1. monoclinic hafnium oxide (P2_1/c), B at an interstitial site (B_i), net spin 0 μB at charge +3 and 1 μB at charge +2, in a metastable form at charge +3: HSE (remark: one charge is never the lowest (negative U); such energies were too low in their lab check) vertical optical transition energy for electron ionization at q = +2 3.64 eV
2. cubic yttrium oxide (Ia-3), O vacancy defect (Vac_O), net spin 0 μB at charge 0 and 1 μB at charge -1: r²SCAN (remark: such energies were too low in their lab check) vertical optical transition energy for electron ionization at q = -1 0.86 eV
3. beta-Si3N4 (P63/m), interstitial Ir, net spin 0 μB at charge -1 and 1 μB at charge -2: DD-r2SCAN (remark: one charge is never the lowest (negative U); such values missed their lab check) vertical optical transition energy for electron ionization at q = -2 2.96 eV, vertical optical emission energy, defect to valence band, charge -2 before capture 3.99 eV
4. InGaZnO4 (P2/m), vacancy of O next to a vacancy of Zn, with its cations ordered, on the O site with 2 Ga + 2 Zn neighbours at a mean 1.99 Å, net spin 0 μB at charge +2 and 1 μB at charge +1, in a metastable form at charge +1: r²SCAN (remark: one charge is never the lowest (negative U); one charge would lose its carrier to a band; such energies were too low in their lab check) vertical optical transition energy for electron ionization at q = +1 1.09 eV, vertical optical emission energy, defect to valence band, charge +1 before capture 0.70 eV
5. zinc blende GeSi (F-43m), Si vacancy defect (Vac_Si), an ordered alloy, net spin 2 μB at charge -2 and 1 μB at charge -3: DD-r2SCAN (remark: the spin is unsure; such values missed their lab check) vertical optical transition energy for electron ionization at q = -3 0.14 eV, vertical optical emission energy, defect to valence band, charge -3 before capture 0.95 eV
6. monoclinic ZrO2 (P21/c), Ru on Zr's site, net spin 1 μB at charge -3 and 0 μB at charge -4, in a metastable form at charge -4: r²SCAN (remark: one charge is never the lowest (negative U); it has rearranged away from the named sites; such energies were too low in their lab check) vertical optical transition energy for electron ionization at q = -4 0.92 eV
7. β-Ga2O3 (C2/m), C on O's site, on the O site with 4 Ga neighbours at a mean 2.01 Å, net spin 1 μB at charge -1 and 0 μB at charge -2, in a metastable form at charge -1: r²SCAN (remark: such energies were too low in their lab check) vertical optical transition energy for electron ionization at q = -2 1.47 eV
8. gallium nitride, vacancy–H complex (Vac_N–H_i), net spin 0 μB at charge +2 and 1 μB at charge +1: DD-r2SCAN (remark: one charge is never the lowest (negative U); such values missed their lab check) vertical optical transition energy for electron ionization at q = +1 2.28 eV, vertical optical emission energy, defect to valence band, charge +1 before capture 1.41 eV
9. 4H-silicon carbide (P6_3mc), B at an interstitial site (B_i), net spin 0 μB at charge +3 and 1 μB at charge +2, in a metastable form at charge +2: r²SCAN (remark: such energies were too low in their lab check) vertical optical transition energy for electron ionization at q = +2 2.53 eV, vertical optical emission energy, defect to valence band, charge +2 before capture 0.07 eV
10. α-quartz silica, substitutional Pt on the Si site (Pt_Si), net spin 1 μB at charge -3 and 0 μB at charge -4: r²SCAN (remark: one charge is never the lowest (negative U); an unsure charge correction; such energies were too low in their lab check) vertical optical transition energy for electron ionization at q = -4 1.56 eV, vertical optical emission energy, defect to valence band, charge -4 before capture 5.04 eV
11. hexagonal lanthanum oxide, La vacancy defect (Vac_La), net spin 0 μB at charge -1 and 1 μB at charge -2, in a metastable form at charge -2: DD-r2SCAN (remark: a lower electronic state was found; one charge is never the lowest (negative U); the host also self-traps holes; such values missed their lab check) vertical photoionization energy for hole emission from charge state -1 5.96 eV
12. silicon, Au–F complex (Au_Si–F_i), net spin 2 μB at charge 0 and 1 μB at charge -1: r²SCAN (remark: it has rearranged away from the named sites; the spin is unsure; a lower electronic state was found; such energies were too low in their lab check) vertical optical transition energy for electron ionization at q = -1 0.30 eV, vertical optical emission energy, defect to valence band, charge -1 before capture 0.47 eV
13. wurtzite AlN (P63mc), Sn on Al's site, net spin 0 μB at charge +1 and 1 μB at charge 0: r²SCAN (remark: one charge is never the lowest (negative U); such energies were too low in their lab check) vertical optical transition energy for electron ionization at q = 0 2.00 eV, vertical optical emission energy, defect to valence band, charge 0 before capture 2.90 eV
14. monoclinic HZO (Pc), substitutional Y on the Hf site (Y_Hf), net spin 2 μB at charge +1 and 1 μB at charge 0, in a metastable form at charge 0: HSE (remark: the same atoms are lower as another defect; the host also self-traps holes; such energies were too low in their lab check) vertical photoionization energy for hole emission from charge state +1 1.88 eV
15. corundum (alumina), substitutional Ir on the Al site (Ir_Al), net spin 2 μB at charge -2 and 1 μB at charge -3: HSE (remark: one charge is never the lowest (negative U); the spin is unsure; such energies were too low in their lab check) vertical optical transition energy for electron ionization at q = -3 3.61 eV, vertical optical emission energy, defect to valence band, charge -3 before capture 4.50 eV
16. bixbyite indium oxide, substitutional Ni on the In site (Ni_In), on the In site with 6 O neighbours at a mean 2.18 Å, net spin 1 μB at charge 0 and 2 μB at charge -1: HSE (remark: such energies were too low in their lab check) vertical optical transition energy for electron ionization at q = -1 2.13 eV
17. sinoite (disilicon dinitride oxide), substitutional Sn on the Si site (Sn_Si), net spin 1 μB at charge -1 and 0 μB at charge -2: r²SCAN (remark: one charge is never the lowest (negative U); such energies were too low in their lab check) vertical optical transition energy for electron ionization at q = -2 3.77 eV, vertical optical emission energy, defect to valence band, charge -2 before capture 1.86 eV, vertical photoionization energy for hole emission from charge state -1 5.62 eV